Computed values

tetragonal Ta-Ru-Al compound Ta<sub>3</sub>Ru<sub>2</sub>Al in P4/mmm, No. 123, (110) surface plane, 4.2 Å thick film | vdW-DF-C09 (remark: doubtful: it includes the strain energy of another functional's geometry) | surface energy: 2.75 J/m²